Calculated properties

Within SevenNet-0 (machine-learned potential), CsMgCl3 (cesium magnesium trichloride) [R-3m, rhombohedral] is found to have a modulus of rigidity (Hill average) of 9.17 GPa, a modulus of elasticity (Hill average) of 23.83 GPa, an elastic stiffness constant C11 of 29.92 GPa, an elastic stiffness constant C12 of 13.45 GPa, an elastic stiffness constant C13 of 11.44 GPa and an elastic stiffness constant C33 of 48.45 GPa.

Zn4GeSiO8 [I-4, tetragonal] was studied in MACE-MPA-0+D3(BJ) (machine-learned potential), where its modulus of rigidity (Hill average) equals 38.39 GPa, its modulus of elasticity (Hill average) equals 104.5 GPa, its elastic stiffness constant C11 equals 148.2 GPa, its elastic stiffness constant C12 equals 107.8 GPa, its elastic stiffness constant C13 equals 111.5 GPa and its elastic stiffness constant C33 equals 168.6 GPa.

Co3Fe [P-3m1, trigonal] (P-3m1 atomic arrangement with 25% mixed pairs) was studied in MACE-MPA-0 (machine-learned potential), where its modulus of rigidity (Hill average) equals 48.78 GPa, its modulus of elasticity (Hill average) equals 132.0 GPa, its max. Γ phonon freq. (computed cell) equals 234.2 cm-1 and its energy difference ΔE with respect to the P-6m2 ordered configuration equals 6.473 meV per atom.

Within PET-OMat-S (machine-learned potential), CuAu-ordered InGaP2 [P-4m2] is found to have a modulus of rigidity (Hill average) of 37.29 GPa, a modulus of elasticity (Hill average) of 94.38 GPa, an elastic stiffness constant C11 of 123.4 GPa, an elastic stiffness constant C12 of 27.47 GPa, an elastic stiffness constant C13 of 49.61 GPa and an elastic stiffness constant C33 of 103.7 GPa.